First-principles data

1. H-covered Si(100)-p(2×1) with all dimers doubly occupied (one H per dimer Si), Si atom (in C3H9Si; bonded to 3 C, and to Si of the surface) of the adsorbed product of the step Si-H* + SiMe3(NMe2) → Si-SiMe3* + HNMe2, θ = 0.85 nm⁻²: HSE06 ΔSCF on r²SCAN+rVV10 geometries (remark: not checked against measurements; the product may have lower forms) core-level Si 2p3/2 binding-energy shift (relative to Si bonded to N and 3 C in gaseous SiMe3(NMe2)) -1.36 eV
2. adsorbate-free Ir(111), Si atom (in Cl3Si; bonded to 3 Cl, and to Ir of the surface) of reacted Si2Cl6 (split into Cl2Si (on Ir), Cl3Si (on Ir) and Cl (on Ir)), θ = 0.98 nm⁻²: r²SCAN ΔSCF on r²SCAN+rVV10 geometries (remark: not checked against measurements; other products may be lower) core-level Si 2p3/2 binding-energy shift (relative to Si bonded to 3 Cl and Si in gaseous Si2Cl6, after adding the adsorbate-free surface's work function) -2.25 eV, initial-state part of the Si 2p3/2 shift (relative to Si bonded to 3 Cl and Si in gaseous Si2Cl6, after adding the adsorbate-free surface's work function) 0.04 eV, final-state (screening) part of the Si 2p3/2 shift (relative to Si bonded to 3 Cl and Si in gaseous Si2Cl6, after adding the adsorbate-free surface's work function) -2.29 eV
3. amorphous SiO2 surface with OH at an areal density of 4.1 nm⁻², Si atom (bonded to 2 F, and to O of the surface) of intact adsorbed SiF2, θ = 0.69 nm⁻²: HSE06 ΔSCF on r²SCAN+rVV10 geometries (remark: not checked against measurements; one small patch, and a learned potential made the glass; the surface is metastable, as it has a lower form; at best metastable, as a reacted form is lower) core-level Si 2p3/2 binding-energy shift (relative to Si bonded to 2 F in gaseous SiF2) -2.23 eV
4. hydroxylated α-Al2O3(0001), with 15.3 bridging OH per nm², Si atom (in C2H7OSi; bonded to O and 2 C, and to O of the surface) of the adsorbed product of the step O-SiMe2(NMe2)* + H2O → O-SiMe2(OH)* + HNMe2 (earlier: SiMe2(NMe2)2 binds at O-H and loses NMe2 as HNMe2), coverage 0.73 per nm²: r²SCAN ΔSCF on r²SCAN+rVV10 geometries (remark: not checked against measurements; the product may have lower forms) core-level Si 2p3/2 binding-energy shift (relative to Si bonded to 2 N and 2 C in gaseous SiMe2(NMe2)2) -0.50 eV, initial-state part of the Si 2p3/2 shift (relative to Si bonded to 2 N and 2 C in gaseous SiMe2(NMe2)2) 0.05 eV, final-state (screening) part of the Si 2p3/2 shift (relative to Si bonded to 2 N and 2 C in gaseous SiMe2(NMe2)2) -0.55 eV
5. amorphous InGaZnO4 surface with OH at an areal density of 6.9 nm⁻², Si atom (in Cl4Si2; bonded to Cl and Si, and to 2 O of the surface) of the adsorbed product of the step O-H* + O-Si(SiCl3)Cl2* → (O)2Si(SiCl3)Cl* + HCl (earlier: Si2Cl6 binds at O-H and loses Cl as HCl; SiCl3 = trichlorosilyl), θ = 0.86 nm⁻²: r²SCAN ΔSCF on r²SCAN+rVV10 geometries (remark: not checked against measurements; one small patch, and a learned potential made the glass; the surface is metastable, as it has a lower form; the product may have lower forms) core-level Si 2p3/2 binding-energy shift (relative to Si bonded to 3 Cl and Si in gaseous Si2Cl6) -2.51 eV, initial-state part of the Si 2p3/2 shift (relative to Si bonded to 3 Cl and Si in gaseous Si2Cl6) -1.75 eV, final-state (screening) part of the Si 2p3/2 shift (relative to Si bonded to 3 Cl and Si in gaseous Si2Cl6) -0.76 eV
6. O(2×2)/Ru(0001) surface with hcp-site O at 1/4 ML coverage, Si atom (bonded to 2 H and 2 Cl) of intact adsorbed SiH2Cl2, θ = 0.99 nm⁻²: RPBE ΔSCF on r²SCAN+rVV10 geometries (remark: not checked against measurements; at best metastable, as a reacted form is lower) core-level Si 2p3/2 binding-energy shift (relative to Si bonded to 2 H and 2 Cl in gaseous SiH2Cl2, after adding the adsorbate-free surface's work function) -1.79 eV
7. a-Si3N4 surface at coverages of 4.3 nm⁻² for NH2 and 4.3 nm⁻² for NH, Si atom (bonded to 2 H and I, and to N of the surface) of intact adsorbed SiH2I2, θ = 0.86 nm⁻²: PBEsol ΔSCF on r²SCAN+rVV10 geometries (remark: not checked against measurements; one small patch, and a learned potential made the glass; the surface is metastable, as it has a lower form; partly dissociated, with a bond stretched by over 18%) core-level Si 2p3/2 binding-energy shift (relative to Si bonded to 2 H and 2 I in gaseous SiH2I2) -2.89 eV
8. bare Rh(111), Si atom (bonded to 4 O) of intact adsorbed Si(OEt)4, coverage 1.01 per nm²: r²SCAN ΔSCF on r²SCAN+rVV10 geometries (remark: not checked against measurements; the hole is probably overscreened in this small cell) core-level Si 2p3/2 binding-energy shift (relative to Si bonded to 4 O in gaseous Si(OEt)4, after adding the adsorbate-free surface's work function) 0.89 eV, final-state (screening) part of the Si 2p3/2 shift (relative to Si bonded to 4 O in gaseous Si(OEt)4, after adding the adsorbate-free surface's work function) -1.83 eV
9. bare Ge(100), with buckled dimers (p(2×2)), Si atom (in Cl2HSi; bonded to H and 2 Cl, and to Ge of the surface) of reacted SiHCl3 (split into Cl2HSi (on Ge) and Cl (on Ge)), coverage 0.78 per nm²: r²SCAN ΔSCF on r²SCAN+rVV10 geometries (remark: not checked against measurements; other products may be lower) core-level Si 2p3/2 binding-energy shift (relative to Si bonded to H and 3 Cl in gaseous SiHCl3) -3.06 eV, initial-state part of the Si 2p3/2 shift (relative to Si bonded to H and 3 Cl in gaseous SiHCl3) -0.76 eV, final-state (screening) part of the Si 2p3/2 shift (relative to Si bonded to H and 3 Cl in gaseous SiHCl3) -2.30 eV
10. CoSi2(111) (bare, Si-Co-Si termination), Si atom (in C2H8NSi; bonded to 2 H and N, and to Co of the surface) of reacted SiH3(NMe2) (split into C2H8NSi (on Co and Si) and H (on Co and Si)), θ = 0.91 nm⁻²: r²SCAN ΔSCF on r²SCAN+rVV10 geometries (remark: not checked against measurements; other products may be lower) core-level Si 2p3/2 binding-energy shift (relative to Si bonded to 3 H and N in gaseous SiH3(NMe2), after adding the adsorbate-free surface's work function) -1.26 eV, initial-state part of the Si 2p3/2 shift (relative to Si bonded to 3 H and N in gaseous SiH3(NMe2), after adding the adsorbate-free surface's work function) 1.69 eV, final-state (screening) part of the Si 2p3/2 shift (relative to Si bonded to 3 H and N in gaseous SiH3(NMe2), after adding the adsorbate-free surface's work function) -2.95 eV
11. hydroxylated monoclinic HfO2(-111), with 2.3 terminal OH and 2.3 bridging OH per nm², Si atom (bonded to 4 F, and to 2 O of the surface) of intact adsorbed SiF4, coverage 0.76 per nm²: r²SCAN ΔSCF on r²SCAN+rVV10 geometries (remark: not checked against measurements) core-level Si 2p3/2 binding-energy shift (relative to Si bonded to 4 F in gaseous SiF4) -3.43 eV, initial-state part of the Si 2p3/2 shift (relative to Si bonded to 4 F in gaseous SiF4) -1.16 eV, final-state (screening) part of the Si 2p3/2 shift (relative to Si bonded to 4 F in gaseous SiF4) -2.27 eV
12. AlN(0001) with 3/4 ML of F (1 ML = one per top-layer Al atom), Si atom (in Cl3Si; bonded to 3 Cl, and to F of the surface) of reacted SiCl4 (split into Cl3Si (on F) and Cl (on Al)), θ = 1.00 nm⁻²: PBEsol ΔSCF on r²SCAN+rVV10 geometries (remark: not checked against measurements; the slab has an unscreened polarization field; other products may be lower) core-level Si 2p3/2 binding-energy shift (relative to Si bonded to 4 Cl in gaseous SiCl4) 0.69 eV
13. clean C54-TiSi2(001), Si atom (bonded to 4 Cl) of intact adsorbed SiCl4, θ = 0.64 nm⁻²: r²SCAN ΔSCF on r²SCAN+rVV10 geometries (remark: not checked against measurements; the thin slab distorts; the surface is metastable, as it has a lower form; at best metastable, as a reacted form is lower) core-level Si 2p3/2 binding-energy shift (relative to Si bonded to 4 Cl in gaseous SiCl4, after adding the adsorbate-free surface's work function) -2.93 eV, initial-state part of the Si 2p3/2 shift (relative to Si bonded to 4 Cl in gaseous SiCl4, after adding the adsorbate-free surface's work function) 0.78 eV, final-state (screening) part of the Si 2p3/2 shift (relative to Si bonded to 4 Cl in gaseous SiCl4, after adding the adsorbate-free surface's work function) -3.71 eV
14. hydroxylated monoclinic ZrO2(-111), with 4.5 bridging OH per nm², Si atom (in C3H9Si; bonded to 3 C, and to O of the surface) of reacted SiMe3Cl (split into C3H9Si (on O) and Cl (on Zr)), coverage 0.75 per nm²: HSE06 ΔSCF on r²SCAN+rVV10 geometries (remark: not checked against measurements; other products may be lower) core-level Si 2p3/2 binding-energy shift (relative to Si bonded to 3 C and Cl in gaseous SiMe3Cl) -0.90 eV